* CdHgZnTe3 (No. 156): PBE+D3(BJ) computed smallest direct gap 0.295 eV
* Pd2Ir2GeSi3 (Pm): PET-OMat-S (machine-learned potential) volume 15.3 Å³ per atom
* TaNbN2 (No. 187): PBEsol formation energy -1.29 eV per atom
* GeC, two-dimensional structure, uniaxial strain of +1.6% parallel to the shortest primitive vector: HSEsol computed smallest direct gap 2.805 eV